DFT results

With RPBE+D3, we obtain for a sheet of Bi2Te2S (two layers, parallel, Te over Te) a CBM depth below vacuum of 4.37 eV.
Calculations on a nanosheet of GaSe (two layers, turned 180°, Se over a hollow) with vdW-DF-cx yield a CBM depth below vacuum of 3.94 eV.
Calculations on a nanosheet of ordered In₀.₅Ga₀.₅Se (two layers, turned 180°, Se over Se) with PBEsol+D3(BJ) (remark: doubtful) yield a CBM depth below vacuum of 4.52 eV.
With PBE+D3(BJ), we obtain for a nanosheet of InS (two layers, turned 180°, S over S) a CBM depth below vacuum of 4.63 eV.